Computed values

With rev-vdW-DF2, we obtain for monoclinic Se₂S (space group P2₁) (under 2 GPa pressure) a calculated band gap of 1.13 eV.
With HSE06+D3(BJ), we obtain for In7GaSe4S4 (space group P3m1) (-1.5% biaxial strain in the (0001) plane) a calculated band gap of 1.66 eV.
Calculations on orthorhombic CH₃SnNO (space group Pnma) with HSE06+D3(BJ) yield a calculated band gap of 5.96 eV.
With PBEsol+D3(BJ), we obtain for tetragonal ordered Cs₀.₅Na₀.₅Br (space group P4/nmm) (using the CsAgBr₂ cell parameters) a calculated band gap of 4.32 eV.